Computed values

Task: estimate the r²SCAN molecular dynamics result for the recoil ejection of SiHO from the surface of Si0.5Ge0.5 (100) (2×1) dimer-reconstructed surface, one H per dimer atom, with 1.6 extra O/nm² (kick along the outward normal to the group SiHO as a whole with ligands that it shared with its neighbours, which has 2 Si-Ge and 1 O-Si bonds to the surface and whose Si lies 1.36 Å below the highest atom, 1.22 nm² cell at 0 K, one trajectory after a recoil of 10.34 eV).
Answer: peak restoring force F_max on SiHO 5.52 eV/Å, vertical displacement of SiHO at maximum force 0.780 Å, angle of departure from the surface normal as the recoiling SiHO comes clear 33 °, tangential translational energy of the SiHO fragment as it breaks free of the surface 0.42 eV, rotational and vibrational kinetic energy of SiHO on leaving the surface 0.63 eV and kinetic energy E_k of the slab as the SiHO comes free of the surface 0.87 eV